Calculated properties

## SnHf2Sb3 (space group P-4m2), +2.25% (100) biaxial strain, out-of-plane dimension fixed
PET-OMAD-S (machine-learned potential) results
remark: without LO-TO splitting
highest zone-center phonon frequency: 183 cm⁻¹